First-principles data

1. gas-phase dissociative electron attachment e⁻ + GaMe(nBu) → Ga(nBu) + CH3⁻: B2GP-PLYP-D3(BJ)//ωB97X-D3(BJ) (remark: not checked against measurements) minimum energy thermochemically required for the reaction at 0 K 1.48 eV
2. tetragonal (P42/nmc) HfO2 with Y on 6.25% of the cation sites and compensating vacancies on 1.56% of the O sites, clamped to the polar phase's (001) plane at -1% biaxial strain, in its own lowest orientation, one quasi-random Hf30Y2O63 cell: PBEsol (remark: not checked against measurements) pseudocubic lattice parameter, shortest axis 4.983 Å, intermediate-length cell edge in the pseudocubic setting 5.085 Å, longest edge of the pseudocubic cell 5.189 Å
3. polar orthorhombic (Pca21) Hf0.5Zr0.5O2 with Ge on 3.12% of the cation sites, stress-free, one quasi-random Zr16Hf15GeO64 cell, uniform polarization reversal with oxygen crossing the cation planes, through Pbcm: r²SCAN (remark: the same calculation in r2SCAN+rVV10 missed its lab check; real films switch at far lower fields) forward intrinsic coercive field (maximum-slope estimate from the switching path) 16.7 MV/cm, backward intrinsic coercive field (maximum-slope estimate from the switching path) 16.9 MV/cm
4. one Bi atom on a free-standing trigonal-prismatic (1H) WS2 monolayer with two adjacent S top-bottom pairs missing: HSE06+rVV10 on r²SCAN+rVV10 geometries (remark: not checked against measurements) activation energy for penetration of the sheet from the site where it lands 4.20 eV
5. amorphous In-Ga mixed oxide with a molar In-to-Ga ratio of 1:1, O atom (bonded to 2 In and 1 Ga; 3.83 Å from the defect) at interstitial H (charge -1; as H on metal; nearest metals Ga at 1.6 Å, In at 1.9 Å, Ga at 2.7 Å, In at 2.9 Å and Ga at 3.0 Å): r²SCAN (remark: not checked against measurements; a learned potential made the glass; usually not the lowest form at this charge; without the cell's charged background, about 0.2 eV higher per unit of positive charge; with the core hole its sign may differ) ΔE_B(O 1s, initial state) with respect to the pristine-film O average -0.38 eV, initial-state O 1s core-level shift (CLS) from the same atom's binding energy in the pristine structure -0.19 eV
6. a-InGaZnO4 at a low density of 4.75 g/cm³, O atom (bonded to 1 In and 2 Ga; 2.76 Å from the defect) at an O vacancy holding one H (charge -1; as H on metal; the missing O was bonded to 2 In and 1 Ga; nearest metals Ga at 1.6 Å, In at 2.3 Å, Ga at 3.3 Å, In at 3.6 Å and In at 3.7 Å): r²SCAN (remark: such values missed their lab check; a learned potential made the glass; metals trap two of the electrons, and in HSE06 such forms are almost never as stable as charge +1) oxygen-17 quadrupolar coupling C_Q 5.37 MHz, asymmetry parameter η of the electric field gradient tensor 0.37
7. gaseous Mo(NMe2)3⁻, triplet, anion of: tris(dimethylamido)molybdenum: B2GP-PLYP-D3(BJ)//ωB97X-D3(BJ) (remark: the singlet is spin-contaminated, so the true gap is probably about twice this; spin-contaminated; an electronic state is unsure) singlet–triplet electronic energy gap (E_S − E_T) 0.13 eV
8. gas-phase dissociation InMe(NEt2)⁺ → In(NEt2) + CH3⁺: ωB97M-V//ωB97X-D3(BJ) (remark: not checked against measurements) energy change on dissociation at 0 K 4.86 eV
9. a-SiO2 with an OH site density of 4.1 sites/nm², tricarbonyl(trimethylenemethane)ruthenium adsorbed on a full inhibitor layer of trimethoxy(propyl)silane (bound by Si(nPr)(OMe)3 + H* → SiC5H13O2* + CH4O; 2.8 per nm²), less one molecule per cell,, A = 1.45 nm², P = 10 Pa: transition-state theory on ωB97M-V//r²SCAN+rVV10 (remark: not checked against measurements; one patch of a glass that a learned potential made; the slab has a lower form; with estimated vibrations) log10(equilibrium coverage) of the molecularly adsorbed species at 250 °C, as a fraction of sites and with reactions neglected -6.0
10. vacancy-compensated antipolar Pbca-ZrO2 (6.25 cation% Ga, 6.25 cation% Sc, 3.12% of O sites vacant), fully relaxed Zr28Ga2Sc2O62 supercell, one special quasi-random structure: r²SCAN+rVV10 (remark: not checked against measurements; the polar phase is strongly distorted) E − E_Pca2_1 -2.0 meV per formula unit
11. interstitial molecular O2 in amorphous gallium zinc oxide (Ga:Zn = 1:5), site adjoining a void, optimized at q = 0 to O2 of spin multiplicity 3, one O with no M–O bond, the other with a 2.46 Å bond to Zn, ε_F at the CBM, chemical potential set by O2 gas: r²SCAN (remark: a learned potential made the glass; not checked against measurements, and a related check on crystals missed; without dispersion; one site in one model; includes a lasting rearrangement of the glass) formation energy in charge state -1 -0.38 eV, formation energy in charge state -2 -0.56 eV
12. the gas-phase dissociative ionization e⁻ + SiMe2 → SiMe + CH3⁺ + 2 e⁻: B2GP-PLYP-D3(BJ)//ωB97X-D3(BJ) (remark: not checked against measurements) minimum energy thermochemically required for the reaction at 0 K 12.84 eV
13. gaseous GeFBr3, name: tribromofluorogermane: PBE0-D3(BJ)//ωB97X-D3(BJ) vertical ionization potential 10.71 eV
14. dissociative attachment process e + AlOBr → O⁻ + AlBr in the gas phase: CCSD(T)//ωB97X-D3(BJ) (remark: not checked against measurements) minimum energy thermochemically required for the reaction at 0 K 2.99 eV
15. a free-standing (001) film of 6 cation layers cut from tetragonal (P42/nmc) HfO2, indexed on a 3.6 × 3.6 × 5.2 Å cell, with 1 × (O added as a peroxide) on each face per 25 Å² cell: r²SCAN+rVV10 (remark: not checked against measurements; it may have no barrier to the lower form; only metastable) mean Bader charge of the cations in cation layer 1 from the higher-vacuum-level face 2.61 e, mean Bader charge of the cations in cation layer 2 from the higher-vacuum-level face 2.66 e, mean Bader charge of the cations in cation layer 3 from the higher-vacuum-level face 2.67 e, mean Bader charge of the cations in cation layer 4 from the higher-vacuum-level face 2.67 e, mean Bader charge of the cations in cation layer 5 from the higher-vacuum-level face 2.66 e, mean Bader charge of the cations in cation layer 6 from the higher-vacuum-level face 2.61 e
16. free-standing (101) slab of nonpolar orthorhombic (Pbcn) Hf0.5Zr0.5O2 with 8 cation layers, pristine surface, alternating planes of hafnium and zirconium, indexed using lattice parameters 4.9, 5.7 and 5.2 Å: r²SCAN+rVV10 (remark: not checked against measurements; it may have no barrier to the lower form; only metastable) ECoN in cation layer 7 (numbered from the side with the higher vacuum level) 5.8, ECoN in cation layer 8 (numbered from the side with the higher vacuum level) 5.1
17. SiO2 on Si0.75Ge0.25(110) strained to Si, Si atom (bonded to 4 O at 1.61 to 1.63 Å; 4.9 Å from the defect's centre; 5.0 Å into the amorphous SiO2 from the interface) at a Si dangling bond (backed by three O) (charge 0; spin moment 1 μB; 4.3 Å into the amorphous SiO2 from the interface) in a stack: PBEsol ΔSCF on HSE06 geometries (remark: atoms' shifts narrowly missed their lab check; one small model of the interface; the frozen core made Si's shifts 12% too large in test molecules) Si 2p ΔBE, initial-state part (with defect minus without, same atom) 0.00 eV, Si 2p chemical shift due to final-state effects, relative to the same atom in the defect-free system 0.00 eV
18. lanthanum-doped Hf0.5Zr0.5O2, antipolar orthorhombic phase (Pbca), 6.25% of cation sites doped, 1.56% of oxygen sites vacant as compensation, film constrained in plane to the (001) net of the polar phase, biaxially strained by -2%, own lowest-energy orientation, alloy modeled by one Hf15Zr15La2O63 SQS: r²SCAN+rVV10 ECN of La 6.5, average bond distance of La to its bonded neighbors 2.389 Å, ECN of Hf 6.7, average bond distance of Hf to its bonded neighbors 2.134 Å, ECN of Zr 6.6, average bond distance of Zr to its bonded neighbors 2.146 Å
19. step in which adsorbed CH3C(O)NCH and adsorbed O react to give adsorbed CH3C(O)NC and adsorbed OH on Ru(10-15): harmonic transition-state theory on r²SCAN+rVV10//rev-vdW-DF2 (remark: the same calculation in rev-vdW-DF2 missed its lab check on barriers) common logarithm of the rate constant of the forward reaction in s⁻¹ per site, at 200 °C and unit coverages -1.4, common logarithm of the rate constant of the forward reaction in s⁻¹ per site, at 300 °C and unit coverages 1.2, common logarithm of the rate constant of the forward reaction in s⁻¹ per site, at 400 °C and unit coverages 3.0, lg(k_rev/s⁻¹) at 300 °C, site-normalised, unit coverages -0.7
20. I + Bi system (two neutral atoms in free space), zero of energy at infinitely separated atoms, lowest electronic state obtained: scalar-relativistic PBE0 (remark: not checked against measurements) interaction potential at an internuclear distance of 0.9 Å 615.6 eV, interaction potential at an internuclear distance of 1 Å 392.8 eV, interaction potential at an internuclear distance of 1.1 Å 254.5 eV
21. argutite (germania), aluminum on the germanium site, charge 0, spin 1/2, about Cs symmetry, nucleus: O with 2 Ge at 1.85 to 1.87 Å and 1 Al at 1.91 Å, 2.66 Å from the atom with the most spin, mean of 2 alike: PBEsol on HSE06 geometries isotropic hyperfine parameter a for ¹⁷O -2.69 MHz, anisotropic ¹⁷O hyperfine coupling constant b (A∥ = a + 2b) -7.18 MHz, nuclear quadrupole coupling constant of ¹⁷O 6.10 MHz, atomic spin population (Voronoi partitioning) 0.044 electrons
22. gaseous SeEtF, name: ethylfluoroselenium: ωB97X-D3(BJ) Hirshfeld charge on Se 0.16 e, net Hirshfeld charge on the Et ligand 0.03 e, Hirshfeld charge on F -0.18 e
23. clean rutile-TiO2(110) slab, N atom (in C6H18HfN3; bonded to 2 C and Hf; N-C 1.45 to 1.47 Å, N-Hf 2.07 Å) of the adsorbed product of the step Hf(NMe2)4 → Hf(NMe2)3* + NMe2*, areal coverage of 0.87 per square nanometer: PBEsol ΔSCF on r²SCAN+rVV10 geometries (remark: its lab check passed, but had no case like this; the product may have lower forms) BE(N 1s) relative to E_vac of the surface prior to adsorption (single-line experimental calibration) 403.71 eV
24. 4H-SiC(0001) slab whose top-layer Si atoms are each capped with a single H, etch step (*C)3SiH + CF3(g) → (*C)3Si• + CHF3(g) (CF3• taking H), 0.98 nm² supercell: r²SCAN+rVV10 (remark: on the hexagonally stacked one of this polytype's two terraces; charges from the smooth valence density) transition-state Bader charge q of the reacting silicon atom 2.60 e, transition-state Bader charge q of the reacting hydrogen atom -0.47 e, transition-state Bader charge q of the reacting carbon atom 1.91 e
25. amorphous 4:2:3 indium-gallium-zinc oxide, In atom (bonded to 6 O; 3.63 Å from the defect) at interstitial H (charge -1; as H on metal; nearest metals Ga at 1.8 Å, In at 1.8 Å, Zn at 2.5 Å, In at 2.8 Å and Ga at 2.8 Å): HSE06 on r²SCAN geometries (remark: such values missed their lab check, which had only other elements; a learned potential made the glass; usually not the lowest form at this charge) ¹¹⁵In NMR quadrupolar coupling parameter C_Q -109 MHz
26. alpha-arsenic selenide, germanium on the arsenic site, 4e Wyckoff site, 3 Se neighbours, mean distance 2.42 Å: r²SCAN+rVV10 number of unpaired electrons (q = +1) 0.0, number of unpaired electrons (q = 0) 1, number of unpaired electrons (q = -1) 0.0, local magnetic moment on the Ge atom in charge state 0, within its PAW sphere 0.21 μB
27. SiI2⁺ formation from gas-phase SiClI2 (e⁻ + SiClI2 → SiI2⁺ + Cl + 2e⁻): ωB97M-V//ωB97X-D3(BJ) (remark: not checked against measurements) minimum energy thermochemically required for the reaction at 0 K 11.63 eV
28. CH3N(CH3)CCH2 adsorbed on the Al/Ni-terminated NiAl(110) surface: rev-vdW-DF2 net Bader charge of the adsorbate -1.00 e, ΔΦ upon adsorption (1 adsorbate per 0.94 nm²) -1.06 eV, upper end of the adsorbate's harmonic vibrational spectrum 3066 cm^-1
29. diamond cubic silicon, niobium interstitial, charge +2, spin 3/2, about Td symmetry, nucleus: Nb with 10 Si at 2.49 to 2.79 Å, part of the defect and with the most spin: PBEsol on HSE06 geometries (remark: not checked against measurements; sensitive to the k-mesh) ⁹³Nb quadrupolar coupling constant (C_Q) 0.00 MHz
30. the reaction BCl* → B* + Cl* on Rh(211): rev-vdW-DF2 (remark: this method missed its lab check) reaction barrier measured from the adsorbed reactant 0.26 eV
31. H atom transfer from adsorbed AlH2 to the Al-terminated θ-CuAl2(001) surface, leaving AlH*: optB88-vdW//rev-vdW-DF2 (remark: the same calculation in rev-vdW-DF2 missed its lab check; the saddle is mainly another motion than the bond's breaking) reaction barrier measured from the adsorbed reactant 0.50 eV
32. (0001) face of beta-Si3N4 carrying 6.0 OH and 6.0 NH groups per square nanometer, etch step (*N)2(*NH)SiF + HF(g) + H2O(g) → (*N)2SiF2···*NH2 + H2O(g) (HF adding across the Si-N back bond (to *NH), with H2O as the proton's relay), 1.50 nm² supercell: rev-vdW-DF2//r²SCAN+rVV10 (remark: not checked against measurements; the surface is metastable, as it has a lower form) combined adsorption energy E_ads of both molecules in the pre-reaction complex (negative if favourable) -1.12 eV, energy of the separated products relative to the separated reactants 0.29 eV, reaction energy ΔE_r (free reactants to adsorbed products, desorption excluded) -0.14 eV, energy required to desorb the volatile reaction product 0.43 eV